Calculated properties

Si on Mo's site in amorphous Mo2C, mean over sites
functional: DFT (r2SCAN)
remark: not checked against measurements; a learned potential made the glass; some hops differ from the host atom's; sites were chosen for an easy hop of the host's atom
binding energy with an adjacent molybdenum vacancy, positive when binding is favorable: 0.19 eV